GGA-PBE predicts that ordered K₀.₅Li₀.₅Te (P6₃/mmc, no. 194) (external pressure of 1 GPa) has a unit cell dimension a of 4.851 Å, a lattice constant c of 13.28 Å, a density of 3.697 g/cm³, an average nearest-neighbor distance of 3.014 Å, a minimum first-shell distance around Li of 3.123 Å and a longest center-to-vertex distance in the Li coordination polyhedron of 3.123 Å.
GGA-PBE predicts that Al₆Cu₂Mn₃Pt (P2/m, no. 10) (external pressure of 4.5 GPa) has a unit cell dimension a of 7.309 Å, a b-axis lattice constant of 2.786 Å, a lattice constant c of 8.327 Å, a density of 6.870 g/cm³, an average nearest-neighbor distance of 2.563 Å and a mean bond length between the Pt site and its 12 nearest neighbours of 2.691 Å.